Computed values

formula & system & method & remark & result \\
\hline
CH$_{3}$C(C)CHC(C)CH$_{3}$* → CH$_{3}$C(C)CH* + CH$_{3}$CC* on CN-precovered Ru(0001) (2.0 CN/nm²) & surface cell area 1.02 nm² & harmonic transition-state theory on RPBE//rev-vdW-DF2 & - & base-10 logarithm of the forward reaction rate constant in s⁻¹ at 200 °C -1.1; base-10 logarithm of the forward reaction rate constant in s⁻¹ at 300 °C 1.5; base-10 logarithm of the forward reaction rate constant in s⁻¹ at 400 °C 3.3; log10 k$_{b}$ (s⁻¹ per site, unit coverages) at 300 °C 3.3 \\
CO$_{2}$* → CO* + O* on Mo(110) precovered with 10.7 O/nm² & surface cell area 1.12 nm² & harmonic transition-state theory on RPBE//rev-vdW-DF2 & the layer has a lower arrangement that the search missed; the reactant is unbound in this method, so this means little & base-10 logarithm of the forward reaction rate constant in s⁻¹ at 200 °C 10.7; base-10 logarithm of the forward reaction rate constant in s⁻¹ at 300 °C 11.1; base-10 logarithm of the forward reaction rate constant in s⁻¹ at 400 °C 11.4 \\
cyclo[C(C)CHCHCHCH]* + O* → cyclo[C(C)CCHCHCH]* + OH* on Rh(111) & - & harmonic transition-state theory on r2SCAN+rVV10//rev-vdW-DF2 & the same calculation in rev-vdW-DF2 missed its lab check on barriers; the slab's lower magnetic state isn't used & base-10 logarithm of the per-site forward rate constant in s⁻¹ at 200 °C and unit coverages -4.7; base-10 logarithm of the per-site forward rate constant in s⁻¹ at 300 °C and unit coverages -1.5; base-10 logarithm of the per-site forward rate constant in s⁻¹ at 400 °C and unit coverages 0.7; log10 k$_{b}$ (s⁻¹ per site, unit coverages) at 300 °C 5.2 \\
reaction Co(Cp)* → Co* + (Cp)* on Co(0001) & - & harmonic transition-state theory on RPBE//rev-vdW-DF2 & the saddle has no imaginary mode on a rigid slab & base-10 logarithm of the forward reaction rate constant in s⁻¹ at 200 °C -0.3; base-10 logarithm of the forward reaction rate constant in s⁻¹ at 300 °C 1.8; base-10 logarithm of the forward reaction rate constant in s⁻¹ at 400 °C 3.3; log10 k$_{b}$ (s⁻¹ per site, unit coverages) at 300 °C 8.1 \\
SiH$_{3}$SiH$_{2}$SiH$_{2}$(a) → SiH$_{3}$SiH$_{2}$(a) + SiH$_{2}$(a) at the Si-terminated CoSi$_{2}$(111) surface & - & harmonic transition-state theory on RPBE//rev-vdW-DF2 & a pose with a barely broken bond is lower & base-10 logarithm of the forward reaction rate constant in s⁻¹ at 200 °C 9.7; base-10 logarithm of the forward reaction rate constant in s⁻¹ at 300 °C 10.2; base-10 logarithm of the forward reaction rate constant in s⁻¹ at 400 °C 10.5 \\
surface reaction Ti(CH$_{3}$CH(CH$_{3}$)O)4(ads) → Ti(CH$_{3}$CH(CH$_{3}$)O)3(ads) + CH$_{3}$CH(CH$_{3}$)O(ads) on Al$_{3}$Ti(110) with Al termination & - & harmonic transition-state theory on r2SCAN+rVV10//rev-vdW-DF2 & the same calculation in rev-vdW-DF2 missed its lab check on barriers & base-10 logarithm of the forward reaction rate constant in s⁻¹ at 200 °C 4.6; base-10 logarithm of the forward reaction rate constant in s⁻¹ at 300 °C 6.2; base-10 logarithm of the forward reaction rate constant in s⁻¹ at 400 °C 7.3; log10 k$_{b}$ (s⁻¹ per site, unit coverages) at 300 °C 5.1; log₁₀ of the surface reaction probability per collision from the gas phase at 300 °C 0.0 \\
H-transfer step from adsorbed CH$_{3}$CHC to the Ir(111) surface, CH$_{3}$CHC* → CH$_{2}$CHC* + H* & - & harmonic transition-state theory on RPBE//rev-vdW-DF2 & - & base-10 logarithm of the forward reaction rate constant in s⁻¹ at 200 °C 3.4; base-10 logarithm of the forward reaction rate constant in s⁻¹ at 300 °C 5.0; base-10 logarithm of the forward reaction rate constant in s⁻¹ at 400 °C 6.2; log10 k$_{b}$ (s⁻¹ per site, unit coverages) at 300 °C 6.9 \\
the reaction C2H2* → 2 CH* on Ru/Si-terminated CsCl-type RuSi(110) & - & harmonic transition-state theory on r2SCAN+rVV10//rev-vdW-DF2 & the same calculation in rev-vdW-DF2 missed its lab check on barriers & base-10 logarithm of the forward reaction rate constant in s⁻¹ at 200 °C 0.2; base-10 logarithm of the forward reaction rate constant in s⁻¹ at 300 °C 2.5; base-10 logarithm of the forward reaction rate constant in s⁻¹ at 400 °C 4.1; log10 k$_{b}$ (s⁻¹ per site, unit coverages) at 300 °C 6.5; log₁₀ of the surface reaction probability per collision from the gas phase at 300 °C 0.0 \\